Computed values

Task: estimate the r2SCAN result for Bi2O7Y2 (#20).
Answer: formation energy per atom -2.39 eV per atom

Q: What does r2SCAN+rVV10 give for BaFN3Th2 (#62)?
A: The shear elastic modulus is 29 GPa and the Young's modulus E is 77 GPa.